First-principles data

crystal, space group, system, theory, remark, ΔEf [eV]
ordered Ga0.75Al0.25As, #156, "point defect Ga_Al×, 32-atom cell, from the pure elements", PET-OMAD-S+D3(BJ) (machine-learned potential), -, 0.2
BN, P-6m2, "neutral B vacancy (site 2 of 2), 36-atom cell, B-rich", DFT (LDA), doubtful: it includes the strain energy of another functional's geometry, 10.4
wolframite indium orthotantalate, -, "point defect V_O× (next to 1 In and 2 Ta), 24-atom cell, from the pure elements", DFT-r2SCAN, -, 4.9
Ti4C3N, #166, "point defect V_N×, 32-atom cell, from the pure elements", DFT-r2SCAN, doubtful: it includes the strain energy of another functional's geometry, 3.2